compound, space group, case, functional, remark, result, measured
CsK2AsO4, "I-42m, No. 121", at 2.5 GPa, HSE06+BSE, -, electron–hole binding energy of the lowest direct excitonic state 1.152 eV; real part of the complex refractive index at 589 nm with excitonic effects 1.746, -
LaO2, "Amm2, No. 38", -, HSE06+BSE, doubtful, electron–hole binding energy of the lowest direct excitonic state 1.349 eV; energy of the lowest optically active exciton 3.564 eV; real part of the complex refractive index at 589 nm with excitonic effects 2.022, -
ScO2, "C2/m, No. 12", -1.5% uniaxial strain along [100], HSE06+BSE, -, electron–hole binding energy of the lowest direct excitonic state 0.700 eV; energy of the lowest optically active exciton 4.704 eV; real part of the complex refractive index at 589 nm with excitonic effects 2.171, -
MgGeAs2O8, "C2/m, No. 12", on the lattice of MgGeP2O8, HSE06+BSE, -, electron–hole binding energy of the lowest direct excitonic state 0.581 eV; energy of the lowest optically active exciton 3.834 eV; real part of the complex refractive index at 589 nm with excitonic effects 1.853, -
SrSc2O4, "Fd-3m, No. 227", -, HSE06+BSE, -, electron–hole binding energy of the lowest direct excitonic state 0.771 eV; energy of the lowest optically active exciton 4.983 eV; real part of the complex refractive index at 589 nm with excitonic effects 2.050, -
BaMoO4, "Cmcm, No. 63", on the lattice of SrMoO4, G0W0+BSE, -, electron–hole binding energy of the lowest direct excitonic state 1.669 eV; energy of the lowest optically active exciton 4.700 eV; real part of the complex refractive index at 589 nm with excitonic effects 1.897, -
CClN, "Pmmn, No. 59", at 1.5 GPa, G0W0+BSE, doubtful: the result may have an error that comes from the set-up or the analysis, electron–hole binding energy of the lowest direct excitonic state 3.225 eV; energy of the lowest optically active exciton 6.897 eV, -
alpha-cristobalite SiO2, -, -, HSE06+BSE, -, electron–hole binding energy of the lowest direct excitonic state 1.259 eV; real part of the complex refractive index at 589 nm with excitonic effects 1.527, "refractive index = 1.486 (low cristobalite, at 589 nm, mean refractive index over directions); SiO2 (α-quartz, P3121): exciton binding energy = 0.6 eV (single crystal, approximate, absorption edge minus first exciton peak)"
Hf2SnO6, "P-31m, No. 162", -, HSE06+BSE, -, electron–hole binding energy of the lowest direct excitonic state 0.523 eV; real part of the complex refractive index at 589 nm with excitonic effects 2.136, -
Sc2Sn2O7, "C2/m, No. 12", -, HSE06+BSE, -, electron–hole binding energy of the lowest direct excitonic state 0.542 eV; energy of the lowest optically active exciton 4.295 eV; real part of the complex refractive index at 589 nm with excitonic effects 2.007, -
CsK2Rb2F5, C2/m, -3% uniaxial strain along [001], HSE06+BSE, -, electron–hole binding energy of the lowest direct excitonic state 1.286 eV; energy of the lowest optically active exciton 6.507 eV; real part of the complex refractive index at 589 nm with excitonic effects 1.500, -
HfTiO4, "I41md, No. 109", +1.2% uniaxial strain along [001], HSE06+BSE, -, electron–hole binding energy of the lowest direct excitonic state 0.586 eV; energy of the lowest optically active exciton 3.541 eV; real part of the complex refractive index at 589 nm with excitonic effects 2.395, "HfTiO4 (orthorhombic, Pbcn): refractive index = 2.2 (film, at 550 nm, annealed, XPS Hf:Ti 0.38:0.62)"